First-principles data

* cubic In$_2$O$_3$, Al-on-In substitution (Al$_{\mathrm{In}}$), charge +1, spin 1/2, on the In site with 6 O at a mean 2.19 Å, about C2 symmetry, nucleus: In with 5 O at 2.11 to 2.19 Å, 2.53 Å from the atom with the most spin, mean of 2 alike: DFT-HSE06 (remark: the isotropic part lacks core polarization) isotropic part of the ¹¹⁵In hyperfine interaction -130 MHz, b(¹¹⁵In) (A∥ = a + 2b) 2.67 MHz
* WC in P-6m2, hexagonal, Ru impurity, rich limits set by the pure elements or spontaneous vacancies, ignoring other compounds: DFT-r2SCAN (remark: this method missed its lab check) equilibrium activation energy Q for diffusion via W vacancies in the W-rich limit, measured from its lowest-energy site 10.36 eV, Q (V_W mechanism, equilibrium, C-rich, from the most stable site) 9.90 eV
* gas-phase dissociative ionization e⁻ + PH2Ph → PHPh + H⁺ + 2 e⁻: r2SCAN-D4//ωB97X-D3(BJ) (remark: not checked against measurements) reaction threshold energy from thermochemistry at 0 K 16.67 eV
* bare W(110), reaction Hf(NEtMe)4 → C12H31HfN4* + H* (by C-H scission; Hf(NEtMe)4 = tetrakis(ethylmethylamido)hafnium) at a full inhibitor layer of trimethoxy(propyl)silane (bound by Si(nPr)(OMe)3 → SiC5H13O2* + CH2O* + ½ H2; 2.0 per nm²), 1.48 nm² cell, gas at 10 Pa: transition-state theory on optB88-vdW//r2SCAN+rVV10 (remark: not checked against measurements; a product has no bond to the surface, and might desorb; an unconfirmed saddle; the inhibitors move aside, over an unknown barrier; with estimated vibrations) base-10 logarithm of the reverse rate coefficient in s⁻¹ at 250 °C 8.8